Simulation summary

At the HSE06 level, the Sn-vacancy pair (Sn_Si–V_O) in alpha-quartz silicon dioxide (P3221, no. 154) (charge +1, spin 1/2, about C1 symmetry, nucleus: O with 1 Si at 1.60 Å and 1 Sn at 1.95 Å, 1.95 Å from the atom with the most spin) (remark: this charge is never the stable one) shows an a_iso(¹⁷O) of -24.3 MHz, a uniaxial hyperfine constant b of the oxygen-17 nucleus (A∥ = a + 2b) of -21.7 MHz, a ¹⁷O quadrupolar coupling constant CQ of -5.38 MHz, a quadrupole asymmetry parameter of 0.75, a Voronoi spin population of the atom of 0.120 electrons and a site-projected net spin of s character (PAW sphere) of 0.004 electrons. According to rev-vdW-DF2, the reaction Rh(acac)3* → Rh(acac)2* + acac* on Al/Rh-terminated RhAl(110) (acac: acetylacetonate) (remark: DFT didn't follow the whole path) has a dTS(Rh-O), breaking bond of 2.09 Å, an absolute value of the transition-state imaginary frequency, frozen slab of 88 1/cm, a q_Bader(ads) at the TS of -1.06 e and a ZPE correction to Ea,fwd of -0.07 eV. According to r2SCAN+rVV10, N-doped Pca2₁ HfO2 with N substituting on 6.25% of the anion sublattice and compensating O vacancies on 3.12% of O sites (zero stress, Hf32O58N4 supercell, lowest-energy unconstrained polarization switching path found for 32 formula units) (remark: not checked against measurements) has a ferroelectric switching energy barrier of 31.3 meV per formula unit. According to PBE0-D3(BJ) on r2SCAN+rVV10 geometries, the reaction Al-O + HBr → Al-Br + H-O of one molecule with one Al-O bond in glassy Al2O3 (minimum from a search over such bonds) (remark: the same calculation in r2SCAN+rVV10 missed its lab check on reaction energies; a learned potential made the glass; the search is unsure in glasses with a metal; the attacked bond doesn't fully break) has a ΔE_rxn (vs. free molecule + empty glass, negative = favourable) of -0.59 eV.